First-principles data

[transition-state theory on r2SCAN+rVV10] amorphous SiO2 with 4.1 OH per nm², tetrakis(dimethylamido)hafnium adsorbed on a full inhibitor layer of butanoic acid (bound by nPrCOOH + OH* → C4H7O2* + H2O; 3.4 per nm²), less one molecule per cell,, 1.45 nm² cell (remark: not checked against measurements; one patch of a glass that a learned potential made; the slab has a lower form; with estimated vibrations): base-10 logarithm of the rate constant for desorption of the intact molecule in s⁻¹ at 150 °C = 11.3
[r2SCAN ΔSCF] non-crystalline HfO₂ confined between the (001) faces of two TaN electrodes, Ta atom (bonded to 1 O at 2.13 Å, 5 N at 2.22 to 2.30 Å and 1 Ta at 2.80 Å; in the electrode's outer plane) in a stack (remark: atoms' shifts narrowly missed their lab check; one small model of the interface): shift in Ta 4f core-electron binding energy (CEBE) on going from TaF₅ gas (vacuum-level zero) to the solid (Fermi-level zero) = -11.86 eV, Ta 4f core-level shift relative to the mean binding energy inside the electrode = -0.10 eV
[r2SCAN+rVV10] a free-standing (111) film of 5 cation layers cut from monoclinic (P21/c) ZrO2, with 4 HF taken up on each face per 49 Å² cell (remark: not checked against measurements): surface stress σ_s parallel to the 7.33 Å side of the cell (+ tensile, − compressive) = -1.24 N/m, diagonal component of the surface stress tensor perpendicular to the 7.33 Å lattice vector (tension taken as positive) = -0.26 N/m, abs. shear surface stress (along the 7.33 Å cell axis) = 0.08 N/m
[ωB97M-V/SMD//B3LYP-D4 with 12 explicit outer waters] the aqueous equilibrium [MoO4]²⁻ + C2H2O4 ⇌ [MoO3(C2O4)(H2O)]²⁻, ligand, in any protonation state: oxalate (remark: not checked against measurements, and ωB97M-V/SMD's mean absolute error on binding constants is 1.8 log units): log K value for the reaction at 25 °C = 9.1, standard reaction free energy ΔG° at 25 °C = -51.8 kJ/mol
[RPBE//r2SCAN+rVV10] initially bare Si0.5Ge0.5(100), with buckled dimers (p(2×2)), after adsorbing 13.1 F per nm², removal of one surface atom as GeF(g), 1.23 nm² surface cell (remark: not checked against measurements; a rebuilt layer, which a real surface needn't reach; an upper bound; one random arrangement of the alloy): lowest-energy removal cost among the sites examined, any ligands taken off the surface = 3.00 eV
[r2SCAN with HSE06 band edges + a hydrogenic model with r2SCAN's band mass] zinc-blende GaAs, Ag in an interstitial position (Agᵢ) (remark: a lower state may be missing; spin-orbit coupling matters here, and is left out; less sure for a partly filled d or f shell): (+1/0) level relative to the valence band maximum = 1.35 eV, (+1/0) level's depth below the conduction band minimum = 0.01 eV
[r²SCAN] amorphous GaZnO_x (Ga/Zn = 1/1), O atom (bonded to 4 Zn; 3.54 Å from the defect) at an O vacancy (charge +2; the missing O was bonded to 1 Ga and 2 Zn; nearest metals Ga at 1.8 Å, Zn at 2.1 Å, Zn at 2.2 Å, Ga at 3.2 Å and Zn at 3.5 Å) (remark: not checked against measurements; a learned potential made the glass; without the cell's charged background, about 0.2 eV higher per unit of positive charge; with the core hole its sign may differ): O 1s binding energy shift in the initial-state approximation, relative to the O mean in the pristine film = 0.17 eV, initial-state O 1s core-level binding energy shift relative to the same atom in the defect-free structure = 0.05 eV
[detailed balance with unit sticking on optB88-vdW//rev-vdW-DF2] CH3CCC(CH3)O adsorbed on Co/Si-terminated CoSi2(110) (remark: the same calculation in rev-vdW-DF2 missed its lab check on binding energies): base-10 logarithm of the desorption rate constant in s⁻¹ at 200 °C = -12.3, base-10 logarithm of the desorption rate constant in s⁻¹ at 300 °C = -6.6, base-10 logarithm of the desorption rate constant in s⁻¹ at 400 °C = -2.7
[harmonic transition-state theory on RPBE//rev-vdW-DF2] Ti(NH)I₄* dissociation into TiI₄* and NH* on the N/Ti-terminated TiN(100) surface (remark: the saddle has no imaginary mode on a rigid slab): log10 of the rate constant of the forward reaction in s⁻¹ at 200 °C = -11.1, log10 of the rate constant of the forward reaction in s⁻¹ at 300 °C = -7.1, log10 of the rate constant of the forward reaction in s⁻¹ at 400 °C = -4.2
[HSE06 on r2SCAN geometries] amorphous phase of In-Ga-Zn-O with 2:1:2 cation stoichiometry, Ga atom (bonded to 5 O; 2.60 Å from the defect) at interstitial H (charge -1; as a hydroxyl; nearest metals Ga at 2.5 Å, Ga at 2.6 Å, Zn at 2.7 Å, Zn at 2.7 Å and Zn at 3.0 Å) (remark: such values missed their lab check; a learned potential made the glass; it may ionize in a larger cell; metals trap two of the electrons, and in HSE06 such forms are almost never as stable as charge +1; includes a lasting rearrangement of the glass): ⁷¹Ga QCC (C_Q) = -23.0 MHz
[rev-vdW-DF2] a 5-atom Al cluster on bare Ge(100), with buckled dimers (p(2×2)), lowest form found, unreacted with the surface (remark: the same calculation in r2SCAN+rVV10 missed its lab check; a much lower form may have been missed; rests on an intact structure that is metastable against reacting with the surface; the flat form isn't level): cluster binding energy per atom vs. separated adatoms on the surface (positive = bound) = 0.57 eV, energy per atom above the bulk-metal reference = 0.15 eV, average binding energy per atom of the supported cluster, free-atom reference (positive = bound) = 3.20 eV, splitting energy into 3-atom + 2-atom adsorbed clusters = -0.01 eV
[r2SCAN+rVV10] clean Mo(110) surface, reaction SiH3(NiPr2) → SiH2(NiPr2)* + H* (SiH3(NiPr2) = (diisopropylamino)silane) at a full inhibitor layer of (dimethylamino)trimethylsilane (bound by SiMe3(NMe2) → SiC5H14N* + ½ H2; 2.0 per nm²), 1.54 nm² supercell (remark: not checked against measurements; other bonds change too; the inhibitors move aside, over an unknown barrier): energy of the adsorbed products relative to the separated reactants = -3.11 eV
[scalar-relativistic CCSD(T)] an isolated pair of neutral Cd and W atoms, lowest electronic state found, relative to the separate atoms (remark: not checked against measurements): energy relative to the separated atoms at R = 0.45 Å = 5476.2 eV, energy relative to the separated atoms at R = 0.9 Å = 424.0 eV, energy relative to the separated atoms at R = 1 Å = 263.1 eV
[r2SCAN+rVV10//rev-vdW-DF2] the reaction CH3CH(CH3)NCHCHO* + O* → CH3CH(CH3)NCHCO* + OH* on Ni(111) (remark: not checked against measurements): ΔE_r (each adsorbed species calculated separately) = -0.06 eV
[ωB97M-V//ωB97X-D3(BJ)] ionizing collision of an electron with a free GeH₂(AsH₃) molecule producing GeH(AsH₃) + H⁺ + 2e (remark: not checked against measurements): thermodynamic threshold (T = 0 K) = 16.39 eV
[r2SCAN ΔSCF on r2SCAN+rVV10 geometries] bare amorphous InGaZnO4, N atom (in C2H8NSi; bonded to 2 C and Si, and to Zn of the surface) of reacted SiH3(NMe2) (split into C2H8NSi (on O and Zn) and H (on Ga)), coverage 0.86 per nm² (remark: its lab check passed, but had no case like this; one small patch, and a learned potential made the glass; other products may be lower): N 1s binding energy (referenced to the vacuum level of the adsorbate-free surface, calibrated to one measured line) = 405.52 eV
[PBEsol + Landauer transport] hcp Ru(0001) / 4 atomic planes of bcc Ta(110) / hcp Ru(0001) junction, stack listed bottom to top, 11:9:11 surface unit cells, maximum strain 0.1%, twist between close-packed rows of successive crystals 5° then 5° (remark: the same calculation in r2SCAN missed its lab check on sharp joins of pure metals; an idealized interface): specific resistance (resistance × area) = 1.31 fΩ m², average electron reflection coefficient = 68.7 %, Landauer conductance per unit area = 0.5256 ×10¹⁵ S/m²
[CCSD(T)//ωB97X-D3(BJ)] electron-impact ion-pair formation from gas-phase MoF₅Cl giving MoF₄Cl⁺ and F⁻ (remark: not checked against measurements; some of this molecule's thresholds have a large triples correction): thermodynamic threshold (T = 0 K) = 9.83 eV
[scalar-relativistic r2SCAN] Zn + Zr system (two neutral atoms in free space), minimum-energy electronic state among those found: HOMO energy at 2.2 Å = -3.71 eV, HOMO energy at 2.4 Å = -3.66 eV, HOMO energy at 2.6 Å = -3.61 eV
[ωB97M-V//ωB97X-D3(BJ)] the gas-phase dissociation FeBr2⁻ → FeBr + Br⁻ (remark: not checked against measurements; a ground state's spin is unsure): D(0 K) = 3.17 eV
[ωB97M-V without VV10//ωB97X-D3(BJ)] gaseous MoOCl3, name: trichlorooxomolybdenum (remark: not checked against measurements): static electronic polarizability (α_xx + α_yy + α_zz)/3 = 12.9 Å^3
[transition-state theory on ωB97M-V//r2SCAN+rVV10] amorphous HfO₂ film surface with an areal OH density of 6.7/nm², reaction Hf(NMe2)4 → HfC8H24N4(H)* (in which the surface's O-H bond parts, with what it took from the surface in brackets; Hf(NMe2)4 = tetrakis(dimethylamido)hafnium) at a full inhibitor layer of (dimethylamino)trimethylsilane (bound by SiMe3(NMe2) + H* → SiC3H9* + C2H7N; 2.5 per nm²), supercell area 1.19 nm², p_gas = 10 Pa (remark: not checked against measurements; a product has no bond to the surface, and might desorb; one patch of a glass that a learned potential made; the product can fall back, so it assumes a further step that takes 1 s; with estimated vibrations): log10 of net reaction events per site per second at 150 °C, disregarding competing reactions = -12.2, log10 of net reaction events per site per second at 250 °C, disregarding competing reactions = -13.8, log10 of net reaction events per site per second at 350 °C, disregarding competing reactions = -15.0
[r²SCAN] polar orthorhombic (Pca21) HfO2 with Ti on 6.25% of the cation sites, stress-free, one quasi-random Hf30Ti2O64 cell, uniform polarization reversal through the tetragonal structure (remark: the same calculation in r2SCAN+rVV10 missed its lab check; real films switch at far lower fields): ideal coercive field from the steepest point of the switching energy profile, forward = 13.7 MV/cm, intrinsic switching field from the maximum slope of the energy path, backward = 19.8 MV/cm
[HSE06] interstitial C near the interface of SiO2 on the polar faces of 4H-SiC, 4.2 Å into the 4H-SiC from interface 1, the Si face, (0001), of 4H-SiC against SiO2, bonded to 1 C + 2 Si at charge +2, bonded to 1 C + 3 Si at charge -2 (remark: one site in one model; this method missed its lab check): isotropic C1̄3 hyperfine coupling of the atom with the most spin at charge state +1 = 50.1 MHz
[RPBE ΔSCF on r2SCAN+rVV10 geometries] clean Ir(111) surface, surface Ir atom (bonded to 9 Ir, and to O of the adsorbate; 0.1 Å above the adsorbate-free surface's top heavy atom; one of 2 alike) beside intact adsorbed OH, surface coverage 0.98 nm⁻²: E_B(Ir 4f7/2) (E_F = 0, calibrated to one experimental line) = 60.62 eV, ΔE_B(Ir 4f7/2) relative to the substrate line = -0.19 eV
[RPBE//r2SCAN+rVV10] Al₂O₃ (amorphous, initially bare) after 2-for-1 substitution of F for O at 0.9 O sites per square nanometer, reaction O(surface) + 2 HF(g) → 2 F(surface) + H2O(g), 1.11 nm² surface cell (remark: not checked against measurements; a rebuilt layer, which a real surface needn't reach; one patch of a glass that a learned potential made; the slab may be too thin): ΔE_r averaged over coverage from 0 to this value = -2.41 eV
[HSE06] HfSiO₄ (space group I4₁/amd), In in an interstitial position (Inᵢ), at the lowest point of the migration energy curve (remark: a rival form or path lies close; not checked against measurements): P_min (q = +3, E_F at VBM), lowest principal value of the elastic dipole tensor P_ij (P > 0 for expansion) = 20.9 eV, elastic dipole P_mid (intermediate eigenvalue, positive for outward expansion of the crystal), charge +3, E_F = VBM = 24.9 eV, largest principal elastic dipole component, q = +3, Fermi level referenced to and set at the VBM (positive sign for lattice dilation) = 37.9 eV
[ωB97M-V//ωB97X-D3(BJ)] gaseous Sn(NMe2), name: (dimethylamido)tin (remark: not checked against measurements): IP_vert = 6.36 eV, ionization energy (adiabatic) = 6.32 eV, E(neutral) − E(anion) with both at the neutral equilibrium geometry = 0.44 eV, EA (adiabatic) = 0.63 eV, anion vertical electron detachment energy (VEDE) = 0.82 eV
[PBEsol] W (space group Im3̄m), at the r2SCAN equilibrium geometry: ⟨v_F⟩ = 9.68 ×10⁵ m/s
[rev-vdW-DF2] acetic acid adsorbed on clean Cu(100), 0.99 intact molecules per nm²: shortest bond length between an O atom of the adsorbate and an Cu atom of the surface = 2.09 Å
[LDA] a parallel bilayer of HfS2 on ZrS2 sliding from AbC AbC to AbC BcA stacking, sites lettered from the bottom, anions in capitals, strained to a common lattice (remark: not checked against measurements; the LDA lacks long-range dispersion): interlayer binding energy (in AbC AbC stacking) = 12.75 meV/Å²
[r²SCAN] zincite (ZnO), vacancy–Na complex (VO–NaZn), lowest-energy configuration for each charge state (remark: not checked against measurements): P_min (q = +1, E_F at VBM), lowest principal value of the elastic dipole tensor P_ij (P > 0 for expansion) = 10.7 eV, elastic dipole P_mid (intermediate eigenvalue, positive for outward expansion of the crystal), charge +1, E_F = VBM = 13.2 eV, largest principal elastic dipole component, q = +1, Fermi level referenced to and set at the VBM (positive sign for lattice dilation) = 13.4 eV